Simulation summary

* ReAlB$_{4}$ in P6/mmm, #191: MS-PBEl calculated band gap 0.0 eV
* CO$_{2}$ in P4$_{3}$2$_{1}$2, #96: HSE06@PBE calculated band gap 9.0 eV
* TiO$_{2}$(B), +1.5% axial strain along [001] at fixed cross-section: HISS calculated band gap 5.1 eV [experiment: TiO2 (TiO2 (B), C2/m): band gap = 3.0 eV (n-type)]
* Nb5Cu in P4/mmm: r²SCAN calculated band gap 0.0 eV
* CsCl-type MnZn: optB88-vdW+SOC calculated band gap 0.0 eV
* Ta$_{2}$WAl in Fm$\bar{3}$m, #225: HSE06 calculated band gap 0.0 eV
* Co$_{2}$MnIn in Fm$\bar{3}$m, #225: WC calculated band gap 0.0 eV
* CdZn$_{3}$Se$_{3}$Te in Cm, #8, [001] axis strained uniaxially by +1.5%: MN12-SX calculated band gap 1.2 eV
* AgBO$_{2}$ in I$\bar{4}$2d, #122: evGW@r2SCAN calculated band gap 3.4 eV
* Zr$_{2}$SnS$_{2}$Se$_{4}$ in P3m1, #156, fixed Zr$_{2}$TiS$_{2}$Se$_{4}$ cell: r2SCAN+D3(BJ) calculated band gap 0.3 eV
* Ga$_{2}$SnGeSe$_{2}$ in R3m, #160: LDA calculated band gap 0.0 eV
* HfSnTe4 in P3m1: HSE12+SOC calculated band gap 0.0 eV
* AlSb in P4$_{2}$/mnm, #136, [110] axis strained uniaxially by -1.5%: HSE06 calculated band gap 1.2 eV [experiment: unstrained AlSb (zincblende, F-43m): band gap = 1.58 eV (300 K)]
* In$_{3}$PSb$_{2}$ in P3m1, #156: HSE06 calculated band gap 0.0 eV
* Sr$_{2}$Au$_{2}$ZnSi$_{5}$ in Amm2, #38: HSE12+SOC calculated band gap 0.0 eV
* AlB$_{2}$N$_{3}$ in I$\bar{4}$m2, #119: SOGGA calculated band gap 2.9 eV
* Ba$_{3}$Bi$_{4}$O$_{9}$ in R32, #155: evGW@r2SCAN calculated band gap 2.3 eV
* BiTlSe$_{3}$ in R3m, #160, fixed BiInSe$_{3}$ cell: r2SCANh calculated band gap 0.7 eV
* Zr$_{3}$C$_{2}$P in P6$_{3}$/mmc, #194: HSE06 calculated band gap 0.0 eV
* rock-salt CaO in Fm-3m, +3% uniaxial strain along [110]: DD-RSH-CAM calculated band gap 6.9 eV [experiment: unstrained CaO (rocksalt, Fm-3m): band gap = 6.9 eV]
* Sr2YAgSe4 in P2/m: HSE06 calculated band gap 1.6 eV
* Al3P2As in Imm2, at 2 GPa: MVS calculated band gap 2.0 eV
* Na$_{2}$CdGeTe$_{2}$Se$_{2}$ in C2, #5, fixed Ag$_{2}$CdGeTe$_{2}$Se$_{2}$ cell: GGA-PBEsol calculated band gap 0.8 eV
* SnGeSi$_{6}$ in Pm, #6, [100], [001] shear strain component = +1.5%: GFN1-xTB (tight binding) calculated band gap 0.0 eV